First-principles data

Within GFN1-xTB (tight binding), tungsten disulfide (P$\bar{6}$m2, no. 187) (+1.5% biaxial strain in (0001), no Poisson relaxation) (remark: doubtful: it relaxed to a cell whose proportions differ from the given one's by over 8%) is found to have an electron band mass of 0.56 m_e.
Within vdW-DF-cx, calcium metaborate (Cccm, no. 66) is found to have an electron band mass of 1.17 m_e.
RbO$_{4}$Cl (P4$_{2}$/nmc, no. 137) was studied in DFT-PBEsol, where its electron band mass equals 0.59 m_e.
In experiments on CdSnP2 (I-42d), the electron mass is 0.035 m_e (density-of-states). Within rSCAN, cadmium tin phosphide (P$\bar{4}$m2, no. 115) is found to have an electron band mass of 0.04 m_e.
Within DFT (LDA), GaScN$_{2}$ (P3m1, no. 156) (at a pressure of 6 GPa) is found to have an electron band mass of 0.23 m_e.
Si3CO8 (C2) was studied in vdW-DF2, where its electron band mass equals 0.58 m_e.
BaCF (C2/m, no. 12) (strained +3% in shear between [100] and [010]) was studied in DFT-PBEsol, where its electron band mass equals 0.90 m_e.
SnNa$_{2}$Cl$_{4}$ (Cmmm, no. 65) was studied in DFT-PBEsol (remark: doubtful), where its electron band mass equals 0.67 m_e.
layered perovskite strontium pyroniobate (Cmc2$_{1}$, no. 36) (-1.6% [001] uniaxial strain) was studied in DFT-r2SCAN, where its electron band mass equals 0.99 m_e.
AlY$_{3}$O$_{6}$ (R3, no. 146) (at a pressure of 12 GPa) was studied in AM05, where its electron band mass equals 0.69 m_e.
tin carbide (P3m1, no. 156) was studied in DFT-PBEsol, where its electron band mass equals 0.08 m_e.
AlLuZnTe$_{4}$ (I$\bar{4}$, no. 82) was studied in DFT (LDA), where its electron band mass equals 0.39 m_e.
Within v2-sregTM, Al$_{3}$InPSb$_{3}$ (R3m, no. 160) is found to have an electron band mass of 0.11 m_e.
Within AM05, SrSnS2 (R-3m) is found to have an electron band mass of 0.27 m_e.
C$_{5}$H$_{5}$ClIN (P2$_{1}$/m, no. 11) (-1.5% [001] uniaxial strain) was studied in HSE06+D3 (remark: doubtful), where its electron band mass equals 2.82 m_e.
Within DFT-r2SCAN, barium metasilicate (P2$_{1}$2$_{1}$2$_{1}$, no. 19) (at a pressure of 1.5 GPa) is found to have an electron band mass of 0.43 m_e.
CaIn2Te4 (I422) was studied in revTPSS, where its electron band mass equals 0.23 m_e.
Within HSE06+D3, nitrogen (Immm, no. 71) (at a pressure of 1.5 GPa) is found to have an electron band mass of 1.68 m_e.
Si$_{3}$GeC$_{2}$ (Cmc2$_{1}$, no. 36) (+0.5% [100] uniaxial strain) was studied in DFT-HSE06, where its electron band mass equals 0.29 m_e.
Within DFT-PBEsol, SnZrS$_{4}$ (P$\bar{4}$m2, no. 115) (remark: doubtful) is found to have an electron band mass of 0.37 m_e.
C$_{6}$H$_{7}$NO$_{3}$ (P2$_{1}$/m, no. 11) (at a pressure of 3 GPa) was studied in DFT (LDA), where its electron band mass equals 2.55 m_e.
Within r2SCAN+D3(BJ), UO$_{2}$H$_{2}$ (R$\bar{3}$m, no. 166) is found to have an electron band mass of 3.07 m_e.
Au2ZnGeS4 (Pmn21) was studied in DFT-PBEsol, where its electron band mass equals 0.32 m_e.
When unstrained ZnSe (F-43m) is measured, the electron mass is 0.14 m_e (298 K). Within DFT-r2SCAN, zinc selenide (P4$_{2}$/mnm, no. 136) ((100) in-plane biaxial strain of +0.75%) is found to have an electron band mass of 0.14 m_e.